Computed values

crystal & case & functional & remark & shortest bond length Pt-Pt [Å] & longest bond length Pt-Pt [Å] & bond length Pt-Cl (to the adsorbate) [Å] \\
\hline
bare Pt(111) & surface Pt atom (bonded to 9 Pt, and to Cl of the adsorbate; level with the adsorbate-free surface's top heavy atom; one of 3 alike) beside the adsorbed product of the step SiCl4 → SiCl3* + Cl*, coverage 0.94 per nm² & r²SCAN+rVV10 & the program warned about the relaxation's electronic state; the product may have lower forms & 2.68 & 2.98 & 2.47 \\